DFT results

At the r²SCAN+rVV10 on rescaled PBEsol geometries level, the A step (close-packed, with a square microfacet) on the (111) surface of Pt [Fm-3m] (unreconstructed, one layer high, from the vicinal (223) surface with terraces 11.2 Å wide) (remark: this method missed its lab check) shows a step energy per repeat unit along the edge of 361 meV and a step formation energy β per unit length of 129.6 meV/Å.